First-principles data

+2 charged peroxide defect (self-trapped holes) in melt-quenched amorphous InGaZnO4 (270 K/ps), within a few Å of an O site at EV, initially d(O–Ga) = 1.86 Å, d(O–Zn) = 1.93 Å and d(O–In) = 2.09 Å | DD-PBE0 (remark: a learned potential made the glass; not checked against measurements, and a related check on crystals missed; a single hole may be bound too weakly; one site in one model) | effective correlation energy U: -0.62 eV
NiSi (Pnma), V on Si's site | GGA-PBEsol (remark: not checked against measurements; it's magnetic in only some functionals) | formation energy relative to that of V's most stable site (extreme Ni-rich limit, where a native defect costs no energy): 0.00 eV | formation energy relative to that of V's most stable site (extreme Si-rich limit, where a native defect costs no energy): 3.43 eV | formation energy relative to that of V's most stable site (chemical potentials midway between their two extremes): 1.36 eV
amorphous SiO2 with one OH group to six Si (modelled as Si36O75H6), one H2O molecule, at one cell's bottleneck, centred 2.34 Å from the nearest atom of the undisturbed glass, closest contact H to O 2.34 Å, at the transition state | r²SCAN+rVV10 (remark: the glass is a bond-switching model; a lower path may be missing) | Bader charge of the molecule: 0.00 e | longest bond length in the molecule: 0.966 Å | largest displacement of an atom of the glass: 0.93 Å | strain energy of the glass: 0.14 eV
a shorted capacitor of polar (Pca21) Hf0.5Zr0.5O2 (001) between Ti-ended TiN(111) electrodes, 8 cation planes thick, ordered alloy, rock-salt TiN strained to fit the film, abrupt single-domain model, polarization counted from cubic fluorite, with 1/2 F added for each outermost cation at its top interface, polarized away from the top interface, planes counted from the interface that the polarization points away from | r²SCAN+rVV10 (remark: not checked against measurements) | density of states at the Fermi level in cation plane 1: 0.074 per eV per cation | density of states at the Fermi level in cation plane 2: 0.0084 per eV per cation | density of states at the Fermi level in cation plane 3: 0.0012 per eV per cation | density of states at the Fermi level in cation plane 4: 0.00053 per eV per cation | density of states at the Fermi level in cation plane 5: 0.0024 per eV per cation | density of states at the Fermi level in cation plane 6: 0.025 per eV per cation
oxygen vacancy point defect in non-crystalline Ga2O3, independent structural model 2 with 180 atoms | HSE06 (relaxed in HSE06) + transition-state theory with r²SCAN prefactors (remark: a learned potential made the glass; not checked against measurements) | log10 of the defect's diffusivity in cm²/s (charge +2, at 100 °C): -26.0 | log10 of the defect's diffusivity in cm²/s (charge +2, at 200 °C): -20.8 | log10 of the defect's diffusivity in cm²/s (charge +2, at 300 °C): -17.5 | log10 of the defect's diffusivity in cm²/s (charge +2, at 400 °C): -15.2
single Si-for-Co substitution 0.2 Å under the mixed Al–Co termination of CoAl(110) | RPBE on rescaled rev-vdW-DF2 geometries (remark: the same calculation in rev-vdW-DF2 missed its lab check on pure metals) | substitution energy (Si taken from solid Si, Co returned to ferromagnetic solid Co): 0.23 eV | segregation energy (from the like site 4.1 Å deep, negative if this site is favored): -1.84 eV
gaseous Mo(CO)3(PF3), name: tricarbonyl(trifluorophosphine)molybdenum | ωB97X-D3(BJ) | shortest Mo-C distance (center to ligand): 1.920 Å | longest Mo-C distance (center to ligand): 2.051 Å | Mo-P distance: 2.331 Å | C-Mo-C angle: 87 degrees | smallest C-Mo-P angle: 86 degrees | largest C-Mo-P angle: 171 degrees
gas-phase dissociative ionization e⁻ + MoCl4(NEtMe) → MoCl3(NEtMe) + Cl⁺ + 2 e⁻ | B2GP-PLYP-D3(BJ)//ωB97X-D3(BJ) (remark: not checked against measurements) | thermochemical threshold energy at 0 K: 15.37 eV
amorphous 1:3:6 indium-gallium-zinc oxide, O atom (bonded to 1 In and 3 Zn; 3.41 Å from the defect) at an O vacancy holding one H (charge +1; as H on metal; the missing O was bonded to 2 Ga and 2 Zn; nearest metals Ga at 1.9 Å, Zn at 2.1 Å, Zn at 2.5 Å, Ga at 3.0 Å and Zn at 3.1 Å) | r²SCAN (remark: such values missed their lab check; a learned potential made the glass; the sign means little, as η is near 1) | quadrupole coupling C_Q of ¹⁷O: 2.61 MHz | field-gradient asymmetry η: 0.91
SiO2 (P3121), α-quartz structure, in biaxial tension in (10-10), equal strains in the plane, free along its normal | RPBE | mean in-plane true stress (at 18.5% biaxial strain): 29.3 GPa
amorphous indium-gallium oxide (3:1 In:Ga), Ga atom (bonded to 4 O; 3.42 Å from the defect) at interstitial H (charge -1; as H on metal; nearest metals In at 1.8 Å, In at 1.9 Å, Ga at 3.1 Å, In at 3.2 Å and In at 3.4 Å) | r²SCAN (remark: such values missed their lab check; a learned potential made the glass; usually not the lowest form at this charge; includes a lasting rearrangement of the glass) | quadrupole coupling C_Q of ⁷¹Ga: 14.2 MHz | field-gradient asymmetry η: 0.43
Ir(111) with one fcc-bound O atom per four top-layer Ir atoms (2×2 periodicity), C atom (bonded to 2 H and 2 C; 4.1 Å above the adsorbate-free surface's top heavy atom) of intact adsorbed Ru(EtCp)2, surface concentration Γ = 0.98 nm⁻² | r²SCAN on r²SCAN+rVV10 geometries (remark: partly dissociated, with a bond stretched by over 18%) | Bader charge of C (ground state): 0.10 e
magnesium-doped Hf0.5Zr0.5O2 in the polar Pca2_1 phase, Mg on 6.25% of cation sites with compensating V_O on 3.12% of O sites, relaxed lattice parameters and positions (zero stress), one Hf15Zr15Mg2O62 SQS, no configurational averaging | DFT-LDA | mean static permittivity (at fixed strain): 23.4 | static permittivity along the long axis a (at fixed strain): 19.9 | static permittivity along b (at fixed strain): 24.1 | static permittivity along the polar axis c (at fixed strain): 26.1
4H-SiC (P63mc), vacancy of C next to a vacancy of C, on the hexagonal site of C and the quasi-cubic site of C, net spin 1 μB at charge +3 and 0 μB at charge +2 | HISS (remark: the pair isn't bound at some charges; such values missed their lab check) | relaxation energy (charge +3, from the geometry of charge +2): 0.66 eV | relaxation energy (charge +2, from the geometry of charge +3): 0.75 eV
gas-phase reaction CrO2(NMe2)2 → CrO2(NMe2) + NMe2 | a collision-limit estimate on r²SCAN-D4//PBE0-D3(BJ) (remark: not checked against measurements) | log10 of an upper bound on the high-pressure rate constant in s⁻¹ (200 °C): -7.3 | log10 of an upper bound on the high-pressure rate constant in s⁻¹ (300 °C): -2.5 | log10 of an upper bound on the high-pressure rate constant in s⁻¹ (400 °C): 0.8
the reaction CH3CH2OH* + F* → CH3CH2O* + HF* on W(110) | RPBE//rev-vdW-DF2 (remark: not checked against measurements) | reaction energy (each species adsorbed separately): 0.19 eV
gas-phase reaction SbH2(OH) → SbH2 + OH | r²SCAN-D4//PBE0-D3(BJ) (remark: not checked against measurements) | bond dissociation enthalpy at 298 K: 308.0 kJ/mol
gas-phase dissociative electron attachment e⁻ + SnMe2I2 → SnMeI2 + CH3⁻ | B2GP-PLYP-D3(BJ)//ωB97X-D3(BJ) (remark: not checked against measurements) | thermochemical threshold energy at 0 K: 2.76 eV
wurtzite AlN co-doped with Ca (16.7% of cation sites) and Si (16.7% of cation sites), relaxed lattice parameters and positions (zero stress), one Al32Ca8Si8N48 SQS, no configurational averaging | r²SCAN+rVV10 (remark: this method missed its lab check) | optical permittivity perpendicular to c: 4.49 | optical permittivity along c: 4.61
a-SiCN:H with 39 at.% H (modeled as Si36N22C28H54), reaction Si-CH3 + H2O → Si-OH + CH4 of one molecule with one Si-CH3 bond, site selected for a low-lying product state, Si–C distance 1.85 Å, first shell of 2 N and 2 C for the attacked Si, 3 H and 1 Si for the leaving C, Si–C–neighbor angles 108°, 110°, 114° | PBE0-D3(BJ) on r²SCAN+rVV10 geometries (remark: the same calculation in r2SCAN+rVV10 missed its lab check on reaction energies; the glass is a bond-switching model) | reaction energy (from the free gas and the empty glass, with the by-product removed to the gas, negative if favourable): -1.56 eV
bond cleavage in isolated TiCl(NH2)⁻ giving TiCl + NH2⁻ | ωB97M-V//ωB97X-D3(BJ) (remark: not checked against measurements) | dissociation energy at 0 K: 4.23 eV
Ni adatom on free-standing h-BN monolayer containing a four-atom nanopore (one N and its three nearest neighbours) with one H attached to each of its 6 rim atoms | r²SCAN+rVV10 (remark: this method missed its lab check; a lower state that displaces an atom of the sheet isn't counted) | binding energy (at its deepest site, against the free atom, positive if bound): 0.79 eV | energy relative to bulk Ni (at its deepest site): 4.06 eV | energy relative to an adatom on the pristine sheet (at its deepest site): -0.13 eV
BuSH adsorbed on β-Si3N4(0001) with 6.0 NH2 and 6.0 NH per nm², coverage 0.67 × 10¹⁴ cm⁻², molecular state | ωB97M-V//r²SCAN+rVV10 (remark: not checked against measurements) | adsorption energy (negative if bound): -0.55 eV
amorphous HfO2 on amorphous SiO2, O vacancy with added F (charge +1; 0.1 Å into the amorphous HfO2 from the interface; nearest its centre are F at 0.0 Å, Si at 1.6 Å and Hf at 2.3 Å) in a stack | PBEsol on HSE06 geometries (remark: atoms' shifts narrowly missed their lab check; one small model of the interface) | initial-state Si 2p binding-energy shift caused by the defect (one atom 1.6 Å from the defect's centre): 1.35 eV | initial-state Hf 4f binding-energy shift caused by the defect (one atom 2.3 Å from the defect's centre): 0.49 eV | initial-state O 1s binding-energy shift caused by the defect (one atom 2.5 Å from the defect's centre): 0.60 eV | initial-state O 1s binding-energy shift caused by the defect (one atom 2.6 Å from the defect's centre): 0.73 eV | initial-state O 1s binding-energy shift caused by the defect (one atom 2.7 Å from the defect's centre, the lower in value of 2 sorts there): 0.49 eV | initial-state O 1s binding-energy shift caused by the defect (one atom 2.7 Å from the defect's centre, the higher in value of 2 sorts there): 0.85 eV